{"compound": "U4Co3Ni", "space_group": "R3, No. 146", "method": "r²SCAN", "theoretical electronic band gap [eV]": 0.0}
{"compound": "Ni3SnTe4", "space_group": "P-3m1, No. 164", "method": "r2SCAN+rVV10", "volumetric mass density [g cm⁻³]": 7.87, "energy relative to competing phases [meV per atom]": 9, "atomisation energy per atom [eV per atom]": 3.79, "density of states at the Fermi energy [per eV per atom]": 0.48}